compound  space group  theory  result
SnSe$_5$  C2/m, #12  the study of doping limits (r2SCAN+rVV10, against HSE06's band edges)  E$_C$ − E$_F$ at the n-type doping limit -0.44 eV; p-type pinning energy relative to the VBM 0.46 eV
2H-BaNiO3  P63/mmc  the study of doping limits (r2SCAN+rVV10, against HSE06's band edges)  E$_C$ − E$_F$ at the n-type doping limit -0.12 eV
Na2TlVO4  I-42m  the study of doping limits (r2SCAN, against HSE06's band edges)  E$_C$ − E$_F$ at the n-type doping limit 1.55 eV
Zn$_8$P$_2$SeS$_3$Br$_2$  P$\bar{4}$, #81  the study of doping limits (r2SCAN, against HSE06's band edges)  E$_C$ − E$_F$ at the n-type doping limit 1.07 eV; p-type pinning energy relative to the VBM 1.07 eV; lesser of the p-type doping limit above E$_V$ and the n-type doping limit below E$_C$ 1.07 eV
MgZn3TeS3  Cmc21  the study of doping limits (r2SCAN+rVV10, against HSE06's band edges)  E$_C$ − E$_F$ at the n-type doping limit 0.45 eV; p-type pinning energy relative to the VBM -0.39 eV
RbKO  F$\bar{4}$3m, #216  the study of doping limits (r2SCAN, against HSE06's band edges)  E$_C$ − E$_F$ at the n-type doping limit 0.75 eV
Cs$_2$TlInBr$_6$  P2$_1$/c, #14  the study of doping limits (r2SCAN+rVV10, against HSE06's band edges)  E$_C$ − E$_F$ at the n-type doping limit 0.81 eV
2H β-copper(I) thiocyanate  -  the study of doping limits (r2SCAN, against HSE06's band edges)  E$_C$ − E$_F$ at the n-type doping limit 1.96 eV